Q: What does PBE give for B4Co5Fe3 (Amm2) (uniaxially strained by +3% along [010])?
A: The volume is 8.9 Å^3/atom.

Q: What does revPBE+D3(BJ) give for AlGaP2 (R3m) (P = 6 GPa) (remark: doubtful: the k-points may have missed a band edge, or a crossing of bands)?
A: The effective mass of electrons is 0.37 m_0.